Computed values

1. hexagonal MoTe2, bismuth replacing molybdenum (Bi_{Mo}): HSE06 r_min(Bi–Te), charge state q = +1 2.91 angstrom, off-center displacement of Bi (charge state +1) 0.14 angstrom, r_min(Bi–Te), charge state q = 0 2.94 angstrom, off-center displacement of Bi (charge state 0) 0.08 angstrom, r_min(Bi–Te), charge state q = -1 2.92 angstrom, off-center displacement of Bi (charge state -1) 0.30 angstrom